Simulation summary

Formula	Space group	Functional	VB spin splitting [meV]	Linear-in-k valence-band spin-splitting parameter [eV Å]	CB spin splitting [meV]	Conduction-band spin-splitting constant α [eV Å]
C16H21NOTi	P-1	r2SCAN + spin-orbit coupling	0.00	0.00	0.00	0.00